Calculations on SrAgScF$_{6}$ in No. 163 with r2SCAN meta-GGA yield an average partial charge on silver by Bader partitioning of 0.78 e, an average partial charge on strontium by Bader partitioning of 1.75 e, an average partial charge on scandium by Bader partitioning of 2.25 e and an average partial charge on fluorine by Bader partitioning of -0.80 e.
Calculations on C$_{4}$H$_{6}$N$_{4}$O$_{3}$S$_{2}$ in No. 2 with r²SCAN+rVV10 yield an average partial charge on carbon by Bader partitioning of 0.68 e, an average partial charge on hydrogen by Bader partitioning of 0.30 e, an average partial charge on oxygen by Bader partitioning of -1.33 e, an average partial charge on nitrogen by Bader partitioning of -1.08 e and an average partial charge on sulfur by Bader partitioning of 1.90 e.
With r²SCAN+rVV10, we obtain for CsMgP in No. 129 an average partial charge on cesium by Bader partitioning of 0.68 e, an average partial charge on magnesium by Bader partitioning of 1.60 e and an average partial charge on phosphorus by Bader partitioning of -2.28 e.
With r2SCAN meta-GGA, we obtain for ordered Mg$_{0.2}$Zn$_{0.8}$Cu in No. 123 an average partial charge on magnesium by Bader partitioning of 1.56 e, an average partial charge on copper by Bader partitioning of -0.43 e and an average partial charge on zinc by Bader partitioning of 0.15 e.